An O atom (bonded to 1 In, 2 Ga and 1 Zn at 1.90 to 2.13 Å) in amorphous In-Ga-Zn oxide (In:Ga:Zn = 2:2:1) (defect-free, quenched sample 8) was studied in r2SCAN with semicore states (remark: such values missed their lab check; a learned potential made the glass), where its ¹⁷O C_Q equals 2.13 MHz.
Within r2SCAN meta-GGA, an O atom (bonded to 1 In and 2 Ga; to 2 In and 1 Ga without the defect; 2.90 Å from the defect) at an O vacancy holding one H (charge +1; as H on metal; the missing O was bonded to 1 Ga and 2 Zn; nearest metals Ga at 1.5 Å, Zn at 2.0 Å, Zn at 2.6 Å, Ga at 2.9 Å and Ga at 2.9 Å) in amorphous InGaZnO4 cooled from the melt at 3 K/ps (remark: such values missed their lab check; a learned potential made the glass; includes a lasting rearrangement of the glass; the sign means little, as η is near 1) is found to have a ¹⁷O C_Q of -3.99 MHz and an electric-field-gradient (EFG) asymmetry η of 0.94.
An O atom (bonded to 3 In; 2.77 Å from the defect) at an O vacancy holding two H (charge +2; as one H on metal and a hydroxyl; the missing O was bonded to 3 In and 1 Zn; nearest metals In at 2.0 Å, In at 2.5 Å, In at 2.6 Å, Zn at 2.6 Å and In at 3.6 Å) in In-Ga-Zn oxide (amorphous, 5:1:3 metal atomic ratio) was studied in LAK on r2SCAN geometries (remark: such values missed their lab check; a learned potential made the glass), where its ¹⁷O C_Q equals 5.72 MHz.
Within LAK on r2SCAN geometries, an O atom (bonded to 3 In; 3.96 Å from the defect) at an O vacancy holding two H (charge 0; as two H on metals; the missing O was bonded to 4 In; nearest metals In at 2.1 Å, In at 2.4 Å, In at 2.7 Å, In at 2.8 Å and In at 3.5 Å) in amorphous In2O3 (remark: such values missed their lab check; a learned potential made the glass; includes a lasting rearrangement of the glass) is found to have a ¹⁷O C_Q of 4.16 MHz.
An O atom (neighbours Ga at 1.76 Å (which has 4 O), Ga at 1.81 Å (4 O); 2.56 Å from the defect) at an O vacancy holding one H (charge -1; as H on metal; the missing O was bonded to 3 Ga; nearest metals Ga at 1.5 Å, Ga at 1.7 Å, Ga at 2.2 Å, Ga at 2.9 Å and Ga at 3.4 Å) in a-Ga2O3 was studied in HSE06 on r2SCAN geometries (remark: such values missed their lab check; a learned potential made the glass; metals trap two of the electrons, and in HSE06 such forms are almost never as stable as charge +1; includes a lasting rearrangement of the glass), where its ¹⁷O C_Q equals -5.61 MHz and its electric-field-gradient (EFG) asymmetry η equals 0.74.
An O atom (bonded to 4 In; 3.96 Å from the defect) at an O vacancy holding one H (charge -1; as H on metal; the missing O was bonded to 4 In; nearest metals Ga at 1.7 Å, In at 1.7 Å, In at 1.8 Å, In at 3.2 Å and Zn at 3.6 Å) in In-Ga-Zn oxide (amorphous, 4:1:1 metal atomic ratio) was studied in r2SCAN meta-GGA (remark: such values missed their lab check; a learned potential made the glass; it may ionize in a larger cell; metals trap two of the electrons, and in HSE06 such forms are almost never as stable as charge +1), where its ¹⁷O C_Q equals 1.81 MHz and its electric-field-gradient (EFG) asymmetry η equals 0.41.
Within r2SCAN meta-GGA, an O atom (bonded to 2 Ga and 1 Zn; 3.98 Å from the defect) at an O vacancy holding two H (charge +2; as one H on metal and a hydroxyl; the missing O was bonded to 2 In, 1 Ga and 1 Zn; nearest metals Ga at 1.7 Å, In at 2.2 Å, Zn at 2.6 Å, In at 2.7 Å and Ga at 3.7 Å) in In-Ga-Zn oxide (amorphous, 1:3:2 metal atomic ratio) (remark: such values missed their lab check; a learned potential made the glass) is found to have a ¹⁷O C_Q of 4.51 MHz and an electric-field-gradient (EFG) asymmetry η of 0.44.
An O atom (bonded to 1 In, 2 Ga and 1 Zn; 3.55 Å from the defect) at interstitial H (charge -1; as H on metal; nearest metals In at 1.8 Å, In at 2.0 Å, Ga at 2.8 Å, Zn at 3.3 Å and Zn at 3.4 Å) in In-Ga-Zn oxide (amorphous, 4:2:3 metal atomic ratio) was studied in r2SCAN meta-GGA (remark: such values missed their lab check; a learned potential made the glass; usually not the lowest form at this charge; includes a lasting rearrangement of the glass), where its ¹⁷O C_Q equals 1.75 MHz and its electric-field-gradient (EFG) asymmetry η equals 0.49.
Within LAK on r2SCAN geometries, an O atom (bonded to 2 In, 1 Ga and 1 Zn at 1.84 to 2.35 Å) in amorphous In-Ga-Zn oxide (In:Ga:Zn = 1:1:2) (defect-free, quenched sample 3) (remark: such values missed their lab check; a learned potential made the glass) is found to have a ¹⁷O C_Q of -2.56 MHz.
An O atom (bonded to 4 In; 3.95 Å from the defect) at interstitial H (charge +1; as a hydroxyl; nearest metals Zn at 2.4 Å, In at 2.6 Å, Ga at 2.6 Å, In at 2.7 Å and In at 2.8 Å) in amorphous In-Ga-Zn oxide (In:Ga:Zn = 10:1:1) was studied in r2SCAN meta-GGA (remark: such values missed their lab check; a learned potential made the glass), where its ¹⁷O C_Q equals 2.82 MHz and its electric-field-gradient (EFG) asymmetry η equals 0.68.
An O atom (bonded to 3 In and 1 Zn; 2.39 Å from the defect) at an O vacancy (charge +2; the missing O was bonded to 3 In and 1 Zn; nearest metals In at 2.2 Å, In at 2.6 Å, Zn at 2.7 Å, In at 2.7 Å and In at 3.3 Å) in In-Ga-Zn oxide (amorphous, 2:1:1 metal atomic ratio) was studied in r2SCAN meta-GGA (remark: such values missed their lab check; a learned potential made the glass; includes a lasting rearrangement of the glass), where its ¹⁷O C_Q equals -3.67 MHz and its electric-field-gradient (EFG) asymmetry η equals 0.28.
An O atom (bonded to 1 In and 2 Ga; 3.47 Å from the defect) at interstitial H (charge +1; as a hydroxyl; nearest metals Ga at 2.5 Å, Ga at 2.6 Å, In at 2.7 Å, Ga at 2.7 Å and In at 2.9 Å) in amorphous In-Ga-O with In:Ga = 1:2 was studied in HSE06 on r2SCAN geometries (remark: such values missed their lab check; a learned potential made the glass; includes a lasting rearrangement of the glass), where its ¹⁷O C_Q equals 4.35 MHz.
Within HSE06 on r2SCAN geometries, an O atom (neighbours Zn at 2.01 Å (which has 4 O), Zn at 2.04 Å (5 O), In at 2.12 Å (5 O), In at 2.15 Å (5 O); 2.12 Å from the defect) at an O vacancy (charge +2; the missing O was bonded to 1 In, 1 Ga and 2 Zn; nearest metals Zn at 1.8 Å, In at 2.1 Å, Zn at 2.5 Å, Ga at 2.7 Å and Zn at 3.1 Å) in In-Ga-Zn oxide (amorphous, 2:1:3 metal atomic ratio) (remark: such values missed their lab check; a learned potential made the glass; includes a lasting rearrangement of the glass) is found to have a ¹⁷O C_Q of 3.57 MHz and an electric-field-gradient (EFG) asymmetry η of 0.63.
Within LAK on r2SCAN geometries, an O atom (bonded to 3 Ga at 1.86 to 1.90 Å) in amorphous In-Ga oxide (In:Ga = 1:5) (defect-free, quenched sample 2) (remark: such values missed their lab check; a learned potential made the glass) is found to have a ¹⁷O C_Q of 4.46 MHz.
Within LAK on r2SCAN geometries, an O atom (bonded to 1 In and 2 Ga; 2.55 Å from the defect) at interstitial H (charge -1; as a hydroxyl; nearest metals Ga at 2.4 Å, In at 2.6 Å, Ga at 2.6 Å, In at 3.0 Å and Zn at 3.1 Å) in In-Ga-Zn oxide (amorphous, 2:3:1 metal atomic ratio) (remark: such values missed their lab check; a learned potential made the glass; metals trap two of the electrons, and in HSE06 such forms are almost never as stable as charge +1) is found to have a ¹⁷O C_Q of 5.00 MHz.